compound & symmetry & system & theory & remark & result \\
\hline
Ba$_2$AuZn$_3$ & Fmmm, no. 69 & cadmium-for-gold substitution, 1 out of 4 & HSE06 & - & near-Fermi-level density of states (DOS, window half-width ≈ 0.4 eV) 0.632 states/eV per atom \\
CuO (cupric oxide) & P4$_2$/mmc, no. 131 & fluorine-for-oxygen substitution, 25% F doping & HSE06 & - & near-Fermi-level density of states (DOS, window half-width ≈ 0.4 eV) 0.456 states/eV per atom \\
Ba$_2$TiRuO$_6$ & Fm$\bar{3}$m, no. 225 & neutral ruthenium vacancy, simulation box of 40 atoms & PBEsol+U & doubtful: the average over energy may be far from the value at the Fermi level itself, and can even change the other way & near-Fermi-level density of states (DOS, window half-width ≈ 0.4 eV) 0.512 states/eV per atom \\
ScCu$_8$Sn$_3$ & P3m1, no. 156 & neutral tin vacancy (next to 12 Cu and 4 Sn), simulation box of 36 atoms & PBEsol & - & near-Fermi-level density of states (DOS, window half-width ≈ 0.4 eV) 0.361 states/eV per atom \\
Ca$_3$Cu & P4/mmm, no. 123 & zirconium-for-calcium substitution (12-fold site), 1 out of 24 & r²SCAN+SOC & - & near-Fermi-level density of states (DOS, window half-width ≈ 0.4 eV) 0.958 states/eV per atom \\
TaWCr$_2$ & P4/mmm, no. 123 & - & vdW-DF3-opt2 & - & near-Fermi-level density of states (DOS, window half-width ≈ 0.4 eV) 0.628 states/eV per atom \\
Ti3Mn8Al & P3m1 & - & optB88-vdW & - & near-Fermi-level density of states (DOS, window half-width ≈ 0.4 eV) 1.182 states/eV per atom \\
Y$_3$Sb$_2$S & P$\bar{3}$m1, no. 164 & - & HSEsol & - & near-Fermi-level density of states (DOS, window half-width ≈ 0.4 eV) 0.244 states/eV per atom \\
MgPd$_5$Te & P4/mmm, no. 123 & neutral palladium-on-tellurium antisite defect, simulation box of 28 atoms & r²SCAN+SOC & - & near-Fermi-level density of states (DOS, window half-width ≈ 0.4 eV) 0.595 states/eV per atom \\
Cu$_2$SbTe$_3$ & Cc, no. 9 & - & PBEsol & - & near-Fermi-level density of states (DOS, window half-width ≈ 0.4 eV) 0.463 states/eV per atom; G$_H$ 9.67 GPa; Hill Young's modulus E$_H$ 26.81 GPa; VRH Poisson's ratio 0.386; polycrystalline longitudinal sound velocity 2.854 km/s; polycrystalline transverse sound velocity 1.231 km/s \\
Mg$_2$TiGa & P4/mmm, no. 123 & tantalum-for-titanium substitution, 1 out of 8 & HSE12 & - & near-Fermi-level density of states (DOS, window half-width ≈ 0.4 eV) 0.364 states/eV per atom \\
Sr$_2$Pt$_3$ZnGe$_4$ & C222, no. 21 & indium-for-germanium substitution (site 3 of 3), 1 out of 12 & optB88-vdW & - & near-Fermi-level density of states (DOS, window half-width ≈ 0.4 eV) 0.421 states/eV per atom \\